1. BN in #216, (111) coherent twin boundary, a rotation twin, repeated every 36 Å: TASK on r²SCAN geometries (remark: not checked against measurements) calculated band gap of the unfaulted crystal 5.441 eV
2. a-Al2O3 (7.2 OH/nm²), bis(cyclopentadienyl)dimethylhafnium adsorbed, 1.11 nm² cell: ωB97M-V//r²SCAN+rVV10 (remark: not checked against measurements; includes a surface proton's move; one patch of a glass that a learned potential made; the slab has a lower form) molecular adsorption energy (negative if bound) -1.10 eV
3. intermediate in the aqueous cleavage of the Si-O bond of Si(CH3)2F-OSiH3 (a cluster model of a low-k organosilicate) by acid hydrolysis with H3O⁺, 3 further explicit waters, etchant at 1 mol/L, associative path; at this point: adduct: ωB97M-V/SMD//B3LYP-D4 (remark: a structure keeps a stray imaginary mode) Wiberg index of the scissile Si–O bond to the leaving group 0.30, q_IAO(central Si) 1.71 e, IAO charge q(O) of the leaving atom -0.85 e
4. hydrogen-containing amorphous carbon (36 at.% H, cell formula C96H54), one H2O molecule, at one cell's bottleneck, in a ring of 21 C atoms, centred 1.31 Å from the nearest atom of the undisturbed glass, closest contact H to C 1.73 Å: transition-state theory on r²SCAN+rVV10 (remark: not checked against measurements; the glass is a bond-switching model; for the intact gas, which may also react with the glass; uncertain by an order of magnitude or more; a real film may be far more permeable) common logarithm of that cell's permeation coefficient in mol/(m s Pa) for a dilute gas at 200 °C -24.9, common logarithm of that cell's permeation coefficient in mol/(m s Pa) for a dilute gas at 400 °C -22.0